Computed values

Compound & Symmetry & Case & Functional & Remark & Result \\
\hline
amorphous InGaZnO4 & - & Ga atom (bonded to 4 O; 3.60 Å from the defect) at an O vacancy holding one H (charge -1; as H on metal; the missing O was bonded to 1 Ga and 3 Zn; nearest metals Zn at 1.8 Å, Zn at 1.9 Å, Zn at 2.0 Å, Ga at 3.0 Å and In at 3.3 Å) & r2SCAN & not checked against measurements; a learned potential made the glass; it may ionize in a larger cell; metals trap two of the electrons, and in HSE06 such forms are almost never as stable as charge +1; without the cell's charged background, about 0.2 eV higher per unit of positive charge; with the core hole its sign may differ & initial-state contribution to the Ga 1s binding energy shift from the average over Ga atoms in the defect-free film -0.05 eV; initial-state Ga 1s core-level shift (CLS) from the same atom's binding energy in the pristine structure -0.26 eV \\
Ta in place of Hf paired with N in place of O at the 180° domain wall on (010) in polar orthorhombic (Pca21) HfO2 & - & same sign of tetragonal distortion in both domains, no polar-layer offset, defect of charge 0 at fractional coordinates (0, 0, 0) and (0.25, -0.25, 0.25) of the paraelectric parent, 3-coordinated oxygen site, wall area 53 Å² per defect & PBEsol on r2SCAN+rVV10 geometries & not checked against measurements & defect–domain-wall binding energy (positive = attractive) 0.101 eV; magnitude of the energy change of the defect from one domain to the other 0.457 eV \\
rutile germania & P4_2/mnm & N_O–H_i, charge +1, spin 1/2, about Cs symmetry, nucleus: O with 3 Ge at 1.89 to 1.92 Å and 1 H at 2.14 Å, 2.67 Å from the atom with the most spin, mean of 2 alike & HSE06 & - & l = 1 component of the spin population in the atom's PAW sphere 0.016 electrons \\
bare Ru(0001) & - & H2O adsorbed on a full inhibitor layer of butylphosphonic acid (bound by BuPO3H2 → PC4H10O3* + ½ H2; 5.7 per nm²), 1.57 nm² cell & RPBE//r2SCAN+rVV10 & r2SCAN+rVV10 missed its lab check on layers' densities and losses; includes a rearrangement of the surface & adsorption energy of the intact molecule, negative when bound -0.47 eV \\
amorphous SiO2 with 4.1 OH/nm² & - & reaction O-H* + Hf(NMe2)4 → O-Hf(NMe2)3* + HNMe2 (Hf(NMe2)4 = tetrakis(dimethylamido)hafnium) at a full inhibitor layer of 1,2,4-triazole (bound by triazole + OH* → C2H2N3* + H2O; 3.4 per nm²), supercell area of 1.45 nm² & r2SCAN+rVV10 & an unconfirmed saddle; one patch of a glass that a learned potential made; the slab has a lower form & net Bader charge of the reacting O atom at the TS -1.48 e; net Bader charge of the reacting H atom at the TS 0.64 e; net Bader charge of the reacting Hf atom at the TS 2.49 e; net Bader charge of the reacting N atom at the TS -1.25 e \\
β-Si3N4(0001) with 6.0 NH2 and 6.0 NH per nm², after replacing 6.0 NH2 per nm² by F & - & cell area 1.50 nm² & r2SCAN+rVV10 & from a provisional projection & bond-averaged F-Si ICOHP for added F atoms with Si coordination number 1 -8.79 eV; mean ICOBI per F–Si bond, added F with 1 Si neighbours 0.65 \\
attack of two HF molecules in water that cleaves the Si–O bond of Si(OSiH3)F2-OSiH3 (a molecular model of SiO2) & - & microsolvated by 3 additional H2O, c(preassociated etchant) = 1 mol/L, associative path & LC-ωPBE-D3(BJ)/SMD//B3LYP-D4 & this method missed its lab check & complexation free energy at 25 °C (reactant complex minus separated reactants) 34.9 kJ mol⁻¹; Gibbs free energy change at 25 °C from the separated reactants to transition state 1 (Si-F bond-forming step) 47.5 kJ mol⁻¹; ΔG(INT1, adduct) at 25 °C relative to separated reactants 35.5 kJ mol⁻¹; ΔG(IM2) relative to isolated reactants (adduct, T = 25 °C) 42.7 kJ mol⁻¹; free energy of the third transition state (Si-O bond breaking) with respect to the isolated reactants at 25 °C 55.6 kJ mol⁻¹; Gibbs free energy of the product complex relative to the separated reactants at 25 °C 19.5 kJ mol⁻¹ \\
amorphous In-Zn-O with In:Zn = 1:1 & - & O atom (of a hydroxyl; neighbours Zn at 2.11 Å (which has 5 O), In at 2.19 Å (6 O), In at 2.40 Å (6 O); H at 0.972 Å; 0.97 Å from the defect) at interstitial H (charge -1; as a hydroxyl; nearest metals Zn at 2.2 Å, Zn at 2.4 Å, In at 2.6 Å, In at 2.6 Å and In at 2.7 Å) & r2SCAN ΔSCF & a learned potential made the glass; metals trap two of the electrons, and in HSE06 such forms are almost never as stable as charge +1; includes a lasting rearrangement of the glass; without the cell's charged background, about 0.2 eV higher per unit of positive charge & O 1s core-level binding energy shift relative to the O average in the defect-free film 0.46 eV \\
the aqueous cleavage of the Si-O bond of Si(OSiH3)(CH3)2-OSiH3 (a cluster model of a low-k organosilicate) by HF with H3O⁺ & - & 3 further explicit waters, etchant at 1 mol/L, its parts already together, direct path with no adduct & r2SCAN-D4/SMD//B3LYP-D4 & this method missed its lab check; the change with temperature is unreliable & common logarithm of the transition-state theory (TST) rate per bond per second with 1 molar pre-associated etchant at 80 °C -0.2 \\
bare NiSi (010) substrate (Pnma axes, b < a, c) & - & surface Si atom (bonded to 4 Ni and Si, and to N of the adsorbate; level with the adsorbate-free surface's top heavy atom) beside intact adsorbed N2H4, at a coverage of 0.89/nm² & PBEsol ΔSCF on r2SCAN+rVV10 geometries & its lab check passed, but had no case like this; the thin slab distorts; the surface is metastable, as it has a lower form; at best metastable, as a reacted form is lower & Si 2p3/2 core-electron binding energy (CEBE) from EF on a scale anchored to one measured line 99.96 eV; Si 2p3/2 binding energy shift relative to the substrate peak 0.19 eV \\
an adlayer of CH on Mo/Si-terminated tetragonal MoSi2(110) & - & 1.25 nm² cell & optB88-vdW//rev-vdW-DF2 & not checked against measurements; the surface itself rearranges & adsorbate formation energy averaged over the layer, 8.8 nm⁻², with chemical potentials set by CH4(g) and H2(g) 1.45 eV \\
initially bare NiO(100), after replacing 0.7 O per nm² by 2 Cl each & - & reaction O(surface) + 2 HCl(g) → 2 Cl(surface) + H2O(g), cell area 1.38 nm² & RPBE//r2SCAN+rVV10 & not checked against measurements & mean reaction energy between zero coverage and this coverage -0.92 eV \\